Relaxed structures from a DFT study of a Si dangling bond (backed by three C) near the interface of Al2O3 on 4H-SiC(0001)

They can include metastable forms and reference structures, such as a clean host or a free molecule. Learned potentials proposed many of the starting structures, and made any amorphous part.

A reaction's end (Al50C75ClH4O81Si75, net moment 1 μB), relaxed in HSE06:
286
Lattice="11.0974 0 0 -0.4268 11.0892 0 0.2194 0.2714 24.2736" pbc="T T T"
C 8.17 0.793 0.127
C 10.318 3.08 0.228
C 7.306 3.743 0.219
C 4.275 4.435 0.183
C 6.478 6.653 0.229
C 0.429 8.206 0.209
C 5.579 9.623 0.187
C 0.049 0.087 0.291
C 5.167 1.515 0.322
C 3.422 7.514 0.28
C 8.67 8.909 0.257
C 2.581 10.477 0.274
C 2.208 2.335 0.373
C 1.283 5.233 0.37
C 9.453 5.976 0.431
Si 6.478 0.262 0.809
Si 8.599 2.518 0.797
Si 4.732 6.189 0.772
Si 6.887 8.398 0.797
Si 0.452 1.838 0.885
Si 5.6 3.268 0.85
Si 7.724 5.446 0.908
Si 1.696 7.013 0.869
Si 3.913 9.208 0.907
Si 0.867 9.896 0.886
Si 8.993 10.678 0.86
Si 3.483 1.07 0.987
Si 2.628 4.053 1.004
Si 9.907 7.697 0.991
Si 10.7 4.738 1.058
C 6.465 0.297 2.727
C 8.595 2.521 2.727
C 4.731 6.225 2.708
C 6.902 8.438 2.715
C 3.468 1.058 2.83
C 0.487 1.803 2.778
C 5.598 3.269 2.754
C 2.613 4.025 2.85
C 7.728 5.47 2.792
C 1.746 6.967 2.775
C 9.878 7.706 2.845
C 3.886 9.205 2.779
C 0.911 9.925 2.777
C 9.019 10.667 2.756
C 10.714 4.741 2.887
Si 1.752 0.558 3.418
Si 9.865 1.303 3.393
Si 6.888 2.029 3.366
Si 3.909 2.79 3.436
Si 8.993 4.234 3.433
Si 6.014 4.997 3.389
Si 3.043 5.76 3.416
Si 8.156 7.204 3.407
Si 5.181 7.948 3.358
Si 2.183 8.691 3.411
Si 10.296 9.441 3.417
Si 7.313 10.162 3.376
Si 4.34 10.911 3.413
Si 0.907 3.511 3.461
Si 0.057 6.479 3.461
C 1.759 0.558 5.304
C 9.869 1.305 5.292
C 6.882 2.034 5.273
C 3.902 2.781 5.317
C 0.912 3.512 5.335
C 9.007 4.247 5.317
C 6.02 5 5.287
C 3.044 5.746 5.308
C 0.058 6.474 5.334
C 8.158 7.213 5.297
C 5.177 7.951 5.268
C 2.188 8.69 5.303
C 10.298 9.442 5.302
C 7.31 10.166 5.274
C 4.327 10.91 5.298
Si 6.461 0.309 5.91
Si 3.47 1.051 5.923
Si 0.48 1.786 5.934
Si 8.58 2.526 5.926
Si 5.614 3.274 5.918
Si 2.621 4.016 5.936
Si 10.721 4.745 5.943
Si 7.73 5.488 5.92
Si 4.752 6.234 5.921
Si 1.765 6.968 5.943
Si 9.867 7.713 5.923
Si 6.879 8.447 5.911
Si 3.9 9.183 5.917
Si 0.91 9.921 5.927
Si 9.013 10.669 5.913
C 6.452 0.307 7.793
C 3.47 1.053 7.803
C 0.486 1.785 7.815
C 8.576 2.529 7.813
C 5.617 3.279 7.806
C 2.621 4.012 7.821
C 10.725 4.745 7.824
C 7.743 5.495 7.801
C 4.755 6.234 7.814
C 1.764 6.959 7.826
C 9.871 7.716 7.797
C 6.879 8.45 7.796
C 3.896 9.186 7.811
C 0.914 9.914 7.808
C 9.013 10.671 7.796
Si 8.147 0.799 8.434
Si 5.182 1.549 8.42
Si 2.198 2.284 8.442
Si 10.289 3.011 8.432
Si 4.332 4.501 8.434
Si 9.447 5.997 8.438
Si 6.474 6.725 8.436
Si 3.467 7.465 8.445
Si 0.479 8.189 8.445
Si 8.587 8.944 8.427
Si 2.614 10.422 8.446
Si 10.729 11.142 8.43
Si 7.317 3.787 8.458
Si 1.336 5.234 8.462
Si 5.604 9.675 8.452
C 8.126 0.793 10.327
C 5.18 1.562 10.29
C 2.205 2.289 10.346
C 10.276 2.996 10.309
C 4.334 4.5 10.338
C 9.465 6.015 10.307
C 6.483 6.724 10.319
C 3.463 7.459 10.347
C 0.489 8.177 10.334
C 8.587 8.953 10.299
C 2.613 10.431 10.346
C 10.736 11.128 10.311
C 7.325 3.809 10.378
C 1.334 5.217 10.369
C 5.596 9.671 10.355
Si 4.78 6.239 10.848
Si 3.492 1.07 10.947
Si 0.48 1.773 10.893
Si 8.563 2.512 10.894
Si 5.625 3.269 10.937
Si 10.69 4.735 10.939
Si 9.007 10.668 10.9
Si 6.412 0.31 10.973
Si 2.624 4.007 10.955
Si 7.799 5.557 11.029
Si 1.752 6.937 10.969
Si 9.866 7.737 10.952
Si 6.895 8.448 10.98
Si 3.889 9.189 10.958
Si 0.912 9.891 10.951
H 0.506 1.729 12.367
O 10.56 4.659 12.517
O 9.083 10.743 12.533
O 6.196 0.379 12.604
O 3.624 1.148 12.62
O 8.444 2.435 12.554
O 5.594 3.159 12.604
O 2.76 3.981 12.63
O 1.812 6.914 12.624
O 9.762 7.914 12.604
O 6.968 8.335 12.573
O 3.778 9.302 12.599
O 0.884 9.693 12.594
O 8.013 5.739 12.651
Cl 4.855 6.246 12.929
Al 8.132 7.437 13.544
Al 4.264 10.855 13.487
Al 3.974 2.844 13.573
Al 9.565 1.046 13.749
Al 6.903 2.332 13.727
Al 9.363 4.087 13.664
Al 1.974 8.484 13.69
Al 10.164 9.447 13.682
Al 2.605 5.411 13.932
O 10.333 2.612 14.136
O 10.478 11.124 14.409
O 7.958 1.018 14.601
O 5.112 1.862 14.621
O 7.734 3.764 14.565
O 8.706 8.901 14.616
O 2.709 10.14 14.598
O 3.873 4.274 14.785
O 2.807 7.087 14.763
O 0.459 8.782 14.78
O 2.032 1.681 14.86
O 1.261 4.561 14.947
Al 1.09 11.056 14.872
Al 0.714 2.812 15.052
O 9.766 5.205 15.057
O 5.164 10.412 15.124
O 7.635 6.814 15.234
H 5.285 6.27 15.629
Al 7.96 5.12 15.721
Al 6.672 11.168 15.769
Al 0.144 5.49 15.977
Al 3.81 9.616 16.054
Al 8.152 8.387 16.221
Al 4.733 1.394 16.267
Al 4.457 4.42 16.435
Al 2.808 7.164 16.512
O 10.968 2.395 16.635
O 0.943 6.9 16.649
Al 0.364 8.631 16.607
O 0.586 10.69 16.623
O 6.258 4.344 16.768
O 4.51 8.016 16.847
O 6.4 1.368 16.891
O 2.296 8.891 16.852
O 7.365 10.013 16.896
O 3.474 11.121 17.018
O 4.074 2.787 17.172
O 9.699 8.475 17.158
O 8.893 5.068 17.321
O 3.235 5.541 17.29
Al 0.241 0.956 17.574
O 0.35 4.702 17.637
Al 6.856 2.922 17.71
Al 10.044 3.57 17.75
O 7.286 7.447 17.712
Al 1.923 10.449 17.856
O 8.54 2.621 18.09
Al 5.627 7.786 18.213
O 1.855 1.103 18.386
Al 1.869 5.168 18.429
Al 8.639 6.478 18.36
O 9.666 11.227 18.548
Al 3.282 2.123 18.599
O 0.577 9.075 18.632
Al 7.125 10.317 18.679
O 5.55 9.484 18.898
Al 9.895 9.077 18.977
O 10.639 2.614 19.235
O 2.373 3.559 19.223
O 2.7 9.994 19.348
Al 9.155 1.458 19.401
O 6.17 3.457 19.372
O 9.812 7.246 19.422
O 7.374 0.817 19.547
O 4.602 1.186 19.495
O 5.361 6.46 19.521
O 8.192 9.314 19.617
O 1.687 6.437 19.694
Al 4.308 10.465 19.681
O 8.131 5.516 19.769
Al 1.777 8.427 19.842
Al 6.476 5.117 19.95
Al 1.007 2.841 20.129
Al 5.918 2.052 20.466
O 3.375 8.127 20.617
Al 9.425 6.298 20.926
O 10.206 9.7 20.973
O 1.515 1.372 21.058
Al 4.425 6.891 21.064
O 9.616 1.159 21.206
O 0.672 4.184 21.203
Al 1.5 5.817 21.434
Al 8.513 9.192 21.415
O 4.508 10.323 21.445
Al 11.152 0.265 21.502
O 1.368 9.094 21.528
O 4.42 2.559 21.616
O 3.42 5.474 21.613
O 11.016 6.848 21.739
O 8.276 7.405 21.715
O 7.204 2.34 21.799
O 6.445 5.148 21.787
O 5.724 7.875 21.861
O 9.242 4.702 22.022
Al 3.025 9.331 22.049
O 7.262 10.362 21.974
Al 2.985 1.447 22.139
Al 8.258 0.944 22.386
Al 7.656 3.96 22.526
Al -0.014 8.535 22.529
Al 5.748 9.594 22.496
Al 3.941 4.069 22.626
Al 6.884 6.786 22.574
Al 10.834 4.226 22.745
O 2.758 10.967 23.049
O 3.532 8.061 23.144
O 9.352 9.145 23.134
O 0.38 0.343 23.153
O 2.61 2.82 23.193
O 1.224 5.27 23.231
H 5.362 1.783 23.502
H 9.724 6.295 23.617

A reaction's end (Al50C75ClH4O81Si75, net moment 1 μB), relaxed in HSE06 under constraints:
286
Lattice="11.0974 0 0 -0.4268 11.0892 0 0.2194 0.2714 24.2736" pbc="T T T"
C 8.169 0.791 0.126
C 10.317 3.078 0.226
C 7.306 3.741 0.213
C 4.276 4.433 0.179
C 6.478 6.651 0.226
C 0.429 8.203 0.208
C 5.578 9.62 0.187
C 0.049 0.085 0.288
C 5.168 1.514 0.318
C 3.423 7.512 0.282
C 8.671 8.906 0.254
C 2.581 10.475 0.272
C 2.207 2.333 0.37
C 1.283 5.231 0.367
C 9.454 5.974 0.427
Si 6.477 0.26 0.808
Si 8.599 2.516 0.794
Si 5.601 3.266 0.848
Si 4.732 6.187 0.771
Si 6.888 8.396 0.795
Si 0.453 1.836 0.882
Si 7.725 5.444 0.903
Si 1.697 7.011 0.869
Si 3.913 9.207 0.908
Si 0.868 9.895 0.884
Si 8.994 10.676 0.858
Si 3.484 1.069 0.985
Si 2.629 4.051 1.001
Si 9.908 7.696 0.991
Si 10.701 4.737 1.056
C 6.467 0.297 2.724
C 8.598 2.522 2.723
C 5.601 3.27 2.75
C 4.734 6.226 2.705
C 6.905 8.438 2.712
C 3.471 1.06 2.827
C 0.49 1.804 2.775
C 2.616 4.026 2.846
C 7.731 5.471 2.787
C 1.749 6.968 2.773
C 9.88 7.707 2.842
C 3.888 9.207 2.779
C 0.914 9.925 2.774
C 9.022 10.668 2.753
C 10.717 4.742 2.884
Si 1.755 0.559 3.416
Si 9.868 1.305 3.39
Si 6.892 2.03 3.362
Si 3.912 2.791 3.432
Si 8.995 4.236 3.43
Si 6.017 4.998 3.386
Si 3.046 5.761 3.413
Si 8.159 7.205 3.404
Si 5.185 7.95 3.355
Si 2.186 8.693 3.409
Si 10.299 9.442 3.415
Si 7.316 10.164 3.374
Si 4.343 10.913 3.411
Si 0.91 3.512 3.458
Si 0.061 6.48 3.459
C 1.764 0.562 5.302
C 9.875 1.31 5.288
C 6.888 2.038 5.268
C 3.907 2.785 5.313
C 0.917 3.515 5.33
C 9.012 4.252 5.313
C 6.025 5.004 5.282
C 3.05 5.749 5.303
C 0.064 6.478 5.331
C 8.163 7.216 5.294
C 5.182 7.956 5.263
C 2.194 8.693 5.3
C 10.304 9.445 5.299
C 7.316 10.17 5.271
C 4.332 10.915 5.295
Si 6.467 0.314 5.905
Si 3.475 1.056 5.921
Si 0.486 1.79 5.932
Si 8.585 2.531 5.922
Si 5.62 3.278 5.912
Si 2.626 4.021 5.932
Si 10.726 4.749 5.94
Si 7.734 5.493 5.918
Si 4.758 6.239 5.917
Si 1.771 6.972 5.94
Si 9.873 7.716 5.92
Si 6.885 8.45 5.908
Si 3.906 9.188 5.915
Si 0.916 9.925 5.926
Si 9.019 10.674 5.91
C 6.46 0.317 7.788
C 3.477 1.06 7.803
C 0.494 1.791 7.814
C 8.584 2.536 7.81
C 5.626 3.285 7.798
C 2.627 4.019 7.814
C 10.731 4.751 7.82
C 7.749 5.501 7.798
C 4.762 6.241 7.805
C 1.773 6.965 7.822
C 9.88 7.72 7.793
C 6.886 8.457 7.791
C 3.905 9.194 7.806
C 0.923 9.919 7.807
C 9.022 10.678 7.792
Si 8.155 0.807 8.429
Si 5.19 1.558 8.417
Si 2.206 2.293 8.44
Si 10.297 3.018 8.429
Si 4.341 4.509 8.426
Si 9.454 6.003 8.437
Si 6.477 6.731 8.438
Si 3.48 7.472 8.443
Si 0.488 8.194 8.443
Si 8.597 8.95 8.419
Si 5.613 9.685 8.444
Si 2.623 10.428 8.446
Si 10.739 11.148 8.428
Si 7.324 3.795 8.453
Si 1.343 5.241 8.455
C 8.138 0.804 10.323
C 5.19 1.571 10.289
C 2.213 2.301 10.348
C 10.286 3.005 10.306
C 4.34 4.497 10.318
C 9.475 6.021 10.307
C 6.494 6.736 10.32
C 3.47 7.477 10.339
C 0.498 8.183 10.333
C 8.603 8.962 10.287
C 5.611 9.686 10.344
C 2.622 10.441 10.349
C 10.748 11.135 10.311
C 7.332 3.82 10.373
C 1.343 5.227 10.361
Si 3.499 1.081 10.943
Si 0.49 1.781 10.891
Si 8.57 2.524 10.888
Si 5.63 3.284 10.927
Si 2.639 4.025 10.941
Si 10.701 4.742 10.937
Si 4.781 6.239 10.887
Si 9.875 7.744 10.948
Si 9.018 10.676 10.889
Si 6.425 0.323 10.965
Si 7.803 5.571 11.026
Si 1.771 6.947 10.955
Si 6.909 8.46 10.963
Si 3.908 9.199 10.952
Si 0.922 9.895 10.953
H 0.518 1.736 12.365
O 10.573 4.653 12.518
O 9.094 10.751 12.524
O 6.216 0.416 12.602
O 3.632 1.162 12.622
O 8.449 2.456 12.552
O 5.598 3.195 12.602
O 2.789 4.029 12.623
O 8.018 5.752 12.649
O 1.84 6.905 12.612
O 9.771 7.92 12.605
O 7.013 8.385 12.552
O 3.834 9.323 12.589
O 0.885 9.684 12.601
Al 8.143 7.457 13.536
Al 4.284 10.863 13.468
Al 3.996 2.859 13.559
Al 9.37 4.053 13.649
Al 6.903 2.329 13.718
Al 1.917 8.446 13.705
Al 10.149 9.454 13.676
Al 9.562 1.028 13.752
Cl 5.304 6.534 13.926
Al 2.53 5.36 13.969
O 10.336 2.586 14.131
O 10.474 11.113 14.417
O 7.956 1.018 14.6
O 5.113 1.868 14.617
O 7.734 3.758 14.571
O 8.681 8.957 14.606
O 2.689 10.084 14.596
O 3.822 4.241 14.796
O 2.694 7.029 14.78
O 0.424 8.757 14.79
O 2.018 1.639 14.893
Al 1.083 11.02 14.876
O 1.235 4.512 14.979
Al 0.697 2.764 15.075
O 9.784 5.148 15.057
H 5.223 7.114 15.085
O 5.146 10.424 15.127
O 7.781 6.834 15.264
Al 8.012 5.124 15.696
Al 6.67 11.171 15.77
Al 0.128 5.457 16.006
Al 3.79 9.595 16.04
Al 8.178 8.406 16.216
Al 4.716 1.357 16.252
Al 4.4 4.344 16.447
Al 2.758 7.131 16.523
O 10.94 2.359 16.648
Al 0.345 8.618 16.62
O 0.576 10.648 16.627
O 0.902 6.879 16.685
O 6.183 4.349 16.771
O 4.522 7.952 16.769
O 6.38 1.366 16.887
O 2.299 8.853 16.872
O 7.356 10.013 16.896
O 3.457 11.087 17.015
O 4.029 2.732 17.169
O 9.694 8.493 17.171
O 8.882 5.05 17.321
O 3.215 5.511 17.284
Al 0.224 0.915 17.572
Al 6.827 2.931 17.693
O 0.336 4.665 17.655
O 7.275 7.443 17.703
Al 10.021 3.541 17.762
Al 1.912 10.42 17.866
O 8.509 2.607 18.094
Al 5.613 7.76 18.188
O 1.831 1.067 18.388
Al 1.855 5.139 18.442
Al 8.616 6.467 18.357
Al 3.256 2.084 18.609
O 0.569 9.062 18.642
O 9.645 11.208 18.554
Al 7.105 10.294 18.678
O 5.521 9.459 18.866
Al 9.883 9.074 18.991
O 2.357 3.529 19.226
O 10.609 2.601 19.252
Al 9.131 1.44 19.406
O 6.151 3.444 19.367
O 9.797 7.232 19.414
O 2.693 9.973 19.355
O 4.586 1.164 19.496
O 5.342 6.448 19.507
O 7.35 0.79 19.552
O 8.17 9.296 19.622
O 1.681 6.418 19.692
Al 4.301 10.447 19.679
O 8.112 5.507 19.765
Al 6.457 5.103 19.944
Al 1.763 8.412 19.853
Al 0.984 2.828 20.136
Al 5.909 2.035 20.461
O 3.355 8.107 20.628
Al 9.417 6.288 20.92
O 10.193 9.687 20.96
O 1.505 1.361 21.056
Al 4.419 6.879 21.059
O 9.602 1.138 21.206
O 0.664 4.177 21.204
Al 1.499 5.805 21.435
Al 8.503 9.181 21.418
O 4.505 10.302 21.439
Al 11.142 0.249 21.501
O 1.357 9.095 21.533
O 4.414 2.546 21.612
O 3.417 5.461 21.609
O 11.013 6.842 21.731
O 8.273 7.393 21.716
O 7.199 2.33 21.792
O 6.434 5.137 21.782
O 5.72 7.861 21.853
O 9.236 4.696 22.015
O 7.254 10.349 21.98
Al 2.976 1.441 22.137
Al 3.018 9.324 22.051
Al 8.248 0.932 22.389
Al 7.65 3.951 22.52
Al -0.018 8.521 22.535
Al 5.739 9.578 22.499
Al 3.943 4.06 22.624
Al 6.878 6.774 22.572
Al 10.827 4.226 22.747
O 2.759 10.963 23.046
O 0.379 0.339 23.149
O 3.537 8.062 23.146
O 9.353 9.139 23.13
O 2.606 2.818 23.189
O 1.22 5.27 23.229
H 5.362 1.78 23.499
H 9.725 6.295 23.613

A reaction's end (Al50C75ClH4O81Si75, net moment 1 μB), relaxed in HSE06:
286
Lattice="11.0974 0 0 -0.4268 11.0892 0 0.2194 0.2714 24.2736" pbc="T T T"
C 8.168 0.788 0.126
C 10.317 3.073 0.225
C 7.306 3.738 0.217
C 4.274 4.43 0.181
C 6.477 6.647 0.229
C 0.427 8.199 0.209
C 5.577 9.618 0.186
C 0.047 0.081 0.29
C 5.166 1.51 0.32
C 3.421 7.508 0.28
C 8.669 8.903 0.256
C 2.579 10.471 0.273
C 2.207 2.329 0.371
C 1.282 5.227 0.366
C 9.452 5.97 0.429
Si 6.476 0.257 0.807
Si 8.598 2.512 0.794
Si 5.6 3.262 0.848
Si 4.731 6.183 0.771
Si 6.886 8.393 0.795
Si 0.452 1.832 0.882
Si 7.724 5.441 0.905
Si 1.694 7.007 0.867
Si 3.912 9.203 0.905
Si 0.866 9.891 0.885
Si 8.992 10.672 0.858
Si 3.482 1.064 0.985
Si 2.628 4.047 1.002
Si 9.906 7.692 0.99
Si 10.699 4.732 1.054
C 6.464 0.292 2.725
C 8.595 2.517 2.725
C 4.731 6.22 2.707
C 6.901 8.433 2.714
C 3.468 1.054 2.828
C 0.487 1.798 2.776
C 5.598 3.265 2.752
C 2.613 4.021 2.847
C 7.728 5.466 2.79
C 1.745 6.962 2.773
C 9.877 7.701 2.843
C 3.885 9.201 2.778
C 0.91 9.92 2.775
C 9.018 10.663 2.755
C 10.714 4.736 2.884
Si 1.752 0.554 3.416
Si 9.865 1.299 3.391
Si 6.888 2.024 3.363
Si 3.909 2.785 3.433
Si 8.993 4.229 3.43
Si 6.013 4.992 3.387
Si 3.042 5.756 3.413
Si 8.156 7.2 3.404
Si 5.181 7.944 3.356
Si 2.182 8.687 3.409
Si 10.296 9.437 3.415
Si 7.312 10.158 3.374
Si 4.34 10.907 3.412
Si 0.906 3.506 3.458
Si 0.057 6.474 3.458
C 1.759 0.555 5.303
C 9.87 1.302 5.29
C 6.882 2.03 5.271
C 3.902 2.778 5.315
C 0.912 3.508 5.332
C 9.008 4.244 5.315
C 6.02 4.996 5.285
C 3.044 5.742 5.306
C 0.058 6.471 5.332
C 8.158 7.209 5.294
C 5.177 7.948 5.265
C 2.188 8.686 5.301
C 10.299 9.439 5.3
C 7.31 10.163 5.273
C 4.327 10.907 5.297
Si 6.461 0.306 5.908
Si 3.47 1.048 5.921
Si 0.48 1.783 5.933
Si 8.58 2.522 5.923
Si 5.614 3.27 5.915
Si 2.621 4.012 5.934
Si 10.721 4.742 5.941
Si 7.73 5.485 5.917
Si 4.752 6.231 5.918
Si 1.764 6.964 5.94
Si 9.868 7.71 5.92
Si 6.88 8.444 5.908
Si 3.899 9.18 5.915
Si 0.91 9.918 5.926
Si 9.013 10.666 5.912
C 6.452 0.305 7.792
C 3.47 1.051 7.802
C 0.487 1.783 7.814
C 8.577 2.526 7.811
C 5.618 3.275 7.803
C 2.621 4.009 7.819
C 10.725 4.742 7.822
C 7.744 5.492 7.797
C 4.755 6.232 7.81
C 1.764 6.957 7.823
C 9.872 7.714 7.795
C 6.88 8.448 7.793
C 3.896 9.184 7.809
C 0.915 9.912 7.807
C 9.013 10.67 7.795
Si 8.146 0.797 8.434
Si 5.183 1.546 8.419
Si 2.199 2.282 8.442
Si 10.289 3.009 8.431
Si 4.332 4.498 8.429
Si 9.448 5.995 8.435
Si 6.475 6.722 8.431
Si 3.467 7.462 8.441
Si 0.48 8.187 8.443
Si 8.588 8.943 8.424
Si 5.604 9.673 8.448
Si 2.615 10.421 8.445
Si 10.73 11.14 8.428
Si 7.319 3.785 8.453
Si 1.337 5.231 8.46
C 8.124 0.792 10.328
C 5.182 1.56 10.29
C 2.206 2.288 10.348
C 10.277 2.995 10.309
C 4.335 4.497 10.33
C 9.467 6.014 10.304
C 6.484 6.722 10.313
C 3.463 7.457 10.342
C 0.491 8.176 10.332
C 8.589 8.952 10.295
C 5.597 9.667 10.349
C 2.615 10.433 10.348
C 10.736 11.127 10.31
C 7.329 3.81 10.37
C 1.336 5.215 10.366
Si 4.782 6.236 10.84
Si 0.481 1.771 10.893
Si 8.562 2.512 10.895
Si 5.63 3.27 10.924
Si 10.692 4.734 10.936
Si 9.867 7.737 10.95
Si 9.007 10.668 10.897
Si 6.41 0.305 10.975
Si 3.494 1.073 10.953
Si 2.627 4.007 10.953
Si 7.801 5.556 11.025
Si 1.752 6.936 10.966
Si 6.896 8.446 10.972
Si 3.89 9.186 10.951
Si 0.913 9.89 10.95
H 0.506 1.726 12.367
O 10.567 4.662 12.515
O 9.081 10.746 12.53
O 6.183 0.354 12.604
O 3.633 1.158 12.63
O 8.442 2.445 12.556
O 5.608 3.173 12.591
O 2.769 3.987 12.629
O 8.016 5.739 12.647
O 1.81 6.91 12.622
O 9.762 7.915 12.601
O 6.973 8.334 12.565
O 3.775 9.297 12.593
O 0.883 9.692 12.594
Cl 4.859 6.232 12.918
Al 8.137 7.44 13.541
Al 4.246 10.848 13.472
Al 4.008 2.885 13.568
Al 9.564 1.05 13.745
Al 6.901 2.361 13.748
Al 9.37 4.091 13.662
Al 1.966 8.477 13.694
Al 10.158 9.452 13.68
Al 2.597 5.416 13.933
O 10.335 2.614 14.132
O 10.472 11.124 14.408
H 5.387 8.176 14.533
O 7.96 1.032 14.601
O 5.147 1.947 14.634
O 7.741 3.778 14.574
O 8.699 8.914 14.611
O 2.707 10.126 14.597
O 3.883 4.314 14.783
O 2.796 7.082 14.764
O 0.45 8.782 14.779
O 2.023 1.662 14.882
Al 1.081 11.041 14.881
O 1.264 4.548 14.95
Al 0.712 2.799 15.058
O 9.773 5.21 15.054
O 7.651 6.822 15.227
O 5.119 10.534 15.17
Al 7.971 5.139 15.713
Al 6.689 11.2 15.789
Al 0.148 5.48 15.978
Al 3.799 9.608 16.067
Al 4.748 1.343 16.239
Al 8.146 8.387 16.214
Al 4.422 4.359 16.448
Al 2.803 7.157 16.515
O 10.952 2.386 16.636
Al 0.355 8.622 16.606
O 0.568 10.675 16.628
O 0.938 6.892 16.65
O 6.212 4.37 16.768
O 6.404 1.384 16.904
O 4.49 8 16.865
O 2.281 8.883 16.851
O 7.357 10.015 16.894
O 3.453 11.11 17.041
O 4.055 2.737 17.151
O 9.691 8.469 17.157
O 8.88 5.066 17.316
O 3.234 5.521 17.279
Al 0.222 0.944 17.572
O 0.344 4.692 17.637
Al 6.841 2.95 17.701
O 7.278 7.446 17.707
Al 10.034 3.564 17.751
Al 1.903 10.433 17.866
O 8.524 2.631 18.097
Al 5.62 7.777 18.215
O 1.829 1.085 18.396
Al 1.869 5.15 18.425
Al 8.628 6.476 18.358
O 9.639 11.225 18.543
Al 3.271 2.086 18.584
O 0.568 9.067 18.637
Al 7.122 10.312 18.683
O 5.546 9.479 18.897
Al 9.887 9.066 18.978
O 10.629 2.609 19.236
O 2.373 3.537 19.209
Al 9.142 1.46 19.403
O 6.157 3.456 19.37
O 9.807 7.236 19.419
O 2.692 9.979 19.354
O 4.593 1.173 19.497
O 5.356 6.455 19.524
O 7.366 0.81 19.557
O 8.184 9.302 19.618
O 1.687 6.423 19.688
Al 4.301 10.456 19.679
O 8.124 5.511 19.766
Al 1.771 8.415 19.846
Al 6.469 5.112 19.951
Al 1.006 2.826 20.12
Al 5.916 2.042 20.459
O 3.365 8.114 20.623
Al 9.423 6.289 20.923
O 10.2 9.694 20.969
O 1.512 1.363 21.059
Al 4.422 6.883 21.067
O 9.612 1.154 21.205
O 0.676 4.171 21.198
Al 1.501 5.805 21.429
Al 8.509 9.185 21.415
O 4.503 10.311 21.443
Al 11.148 0.257 21.501
O 1.362 9.088 21.53
O 4.42 2.55 21.616
O 3.419 5.464 21.612
O 11.016 6.84 21.733
O 8.275 7.396 21.715
O 7.202 2.336 21.796
O 6.444 5.142 21.788
O 5.722 7.868 21.862
O 9.243 4.693 22.017
Al 3.02 9.323 22.048
O 7.26 10.354 21.976
Al 2.985 1.44 22.135
Al 8.254 0.938 22.384
Al 7.655 3.954 22.523
Al -0.017 8.524 22.53
Al 5.744 9.587 22.495
Al 3.942 4.06 22.624
Al 6.883 6.78 22.574
Al 10.835 4.215 22.74
O 2.756 10.96 23.048
O 3.531 8.055 23.144
O 9.351 9.136 23.133
O 0.375 0.336 23.152
O 2.609 2.813 23.191
O 1.222 5.263 23.228
H 5.361 1.778 23.5
H 9.723 6.289 23.614
